compound; system; functional; dipole moment change per cell upon adsorption (positive end outward = positive) [e Å]; zero-point energy (ZPE) contribution to the adsorption energy [eV]; adsorption entropy ΔS_ads at 250 °C and 1 bar, harmonic approximation [J/(mol K)]
Cu2O(100) surface bearing 5.6 bridging OH groups per nm², representing the native oxide of copper; acetic acid adsorbed, A = 1.43 nm² per cell; r2SCAN+rVV10; 0.16; 0.05; -173